Simulation summary

| Compound | System | Functional | Remark | net areal density of Ru atoms added per cycle at 400 °C [atoms/nm²] |
|---|---|---|---|---|
| Ru growth on Ru(0001) by thermal ALD, half-cycle A: Ru(CH2CHCHCH2)(CO)3, half-cycle B: H2O | doses: 10 Pa for 2 s then 100 Pa for 10 s, with 5 s purges | a mean-field microkinetic model on RPBE//rev-vdW-DF2 (worse than guessing on published processes) | this model missed its lab check; the precursor already loosens a ligand as it lands; the model has no sink for the precursor's carbon, so any that stays limits growth; self-limited growth, with solid C favoured | 1.5 |